Calculated properties

According to DFT-PBEsol, Ir3CeB2 [P6/mmm] has a Ce 4f⁰ weight in the Kondo model of 45 % and an energy-averaged 4f-shell hybridization (−3 eV ≤ E − EF ≤ 0) of 209 meV.